Computed values

Er6Cu16Al7 [Fm-3m] | r²SCAN | ⟨q_Bader⟩(Er) 1.43 e | ⟨q_Bader⟩(Cu) -1.00 e | ⟨q_Bader⟩(Al) 1.09 e
C₁₃H₈BrNO₃S [P1̄] | r²SCAN+rVV10 | occupation n_2p per N atom 1.9 | VBM-referenced center of mass of the occupied N 2p partial DOS -8.00 eV | occupation n_3p per S atom 3.7 | VBM-referenced center of mass of the occupied S 3p partial DOS -3.22 eV | occupation n_4p per Br atom 4.9 | VBM-referenced center of mass of the occupied Br 4p partial DOS -2.34 eV